First-principles data

## corundum (Al2O3), mercury at the aluminum position, total magnetic moment 1 μB for q = +2 and 2 μB for q = +1
DFT-HSE06 results
remark: such values missed their lab check
Franck–Condon energy EFC in final charge state +2, from the ground-state geometry of initial charge state +1: 0.89 eV
Huang–Rhys factor in charge state +2, starting from the geometry of charge state +1: 15
effective mode energy in charge state +2, one-dimensional +2/+1 configuration coordinate: 43 meV
Franck–Condon energy EFC in final charge state +1, from the ground-state geometry of initial charge state +2: 1.11 eV
Huang–Rhys factor in charge state +1, starting from the geometry of charge state +2: 19
effective mode energy in charge state +1, one-dimensional +2/+1 configuration coordinate: 46 meV

## wurtzite AlN (P63mc), Mg on Al's site next to a vacancy of Al, net spin 2 μB at charge -2 and 1 μB at charge -3
HISS results
remark: the pair isn't bound at some charges; such values missed their lab check
Franck–Condon energy EFC in final charge state -2, from the ground-state geometry of initial charge state -3: 0.88 eV
Huang–Rhys factor in charge state -2, starting from the geometry of charge state -3: 13
effective mode energy in charge state -2, one-dimensional -2/-3 configuration coordinate: 59 meV
Franck–Condon energy EFC in final charge state -3, from the ground-state geometry of initial charge state -2: 0.91 eV
Huang–Rhys factor in charge state -3, starting from the geometry of charge state -2: 13
effective mode energy in charge state -3, one-dimensional -2/-3 configuration coordinate: 63 meV

## 4H-SiC (P63mc), chlorine at the carbon position neighboring vanadium at the silicon position, on the quasi-cubic site of C and the quasi-cubic site of Si, net spin 3 μB at charge +1 and 2 μB at charge 0
DFT-r2SCAN results
remark: the spin is unsure; such values missed their lab check
Franck–Condon energy EFC in final charge state +1, from the ground-state geometry of initial charge state 0: 0.40 eV
Huang–Rhys factor in charge state +1, starting from the geometry of charge state 0: 7.2
effective mode energy in charge state +1, one-dimensional +1/0 configuration coordinate: 47 meV
Franck–Condon energy EFC in final charge state 0, from the ground-state geometry of initial charge state +1: 0.23 eV
Huang–Rhys factor in charge state 0, starting from the geometry of charge state +1: 4.0
effective mode energy in charge state 0, one-dimensional +1/0 configuration coordinate: 44 meV